Compound, Case, Theory, Remark, Result
germanium replacing silicon at the interface between NiSi(212) and Si(001), 1.69×10¹⁴/cm², DFT-r2SCAN, an idealized interface; this method failed its lab check, n-type SBH 0.56 eV; p-type SBH 0.22 eV
"Y5Si3 on Si(001), with segregated H", -, DFT-r2SCAN, -, specific interface energy γi 0.27 J m⁻²
largely disordered Ti3Ni on amorphous ZrO2, -, DFT-r2SCAN, a learned potential made the glass; this method failed its lab check, "effective gate work function φm,eff 3.610 eV"
cubic Cu₃Au(100)/HfO₂(010) (Pbca) interface, -, r²SCAN+rVV10, this method failed a lab check: work of separation, interfacial work of separation 1.66 J m⁻²